First-principles data

Q: What does RPBE at r2SCAN's lattice give for Te on Si's site next to interstitial O in diamond cubic Si (space group Fd-3m) (charge +2, C1 but nearly Cs symmetry)?
A: The average O–Si bond length (2 bonds of the defect O, 64-site supercell, single k-point) is 1.636 Å.